1. O interstitial in an Ru(0001)/amorphous HfO<sub>2</sub>/Ru(0001) stack, 3.0 Å from the electrode's outer plane at interface 1, 10.5×10¹³ per cm²: HSE06 (remark: one site in one model; includes another atom's leaving its site; run without spin) Bader electrons gained by the electrode from the defect -0.94, distance from the O atom to its nearest bonded neighbour, Hf 1.910 Å, Bader charge of the O atom -1.27 e
2. Cl interstitial in an Ru(0001)/amorphous Al<sub>2</sub>O<sub>3</sub>/Ru(0001) stack, 2.0 Å from the electrode's outer plane at interface 1, 10.5×10¹³ per cm²: PBEsol (remark: one site in one model) Bader electrons gained by the electrode from the defect -0.42, Bader charge of the Cl atom -0.46 e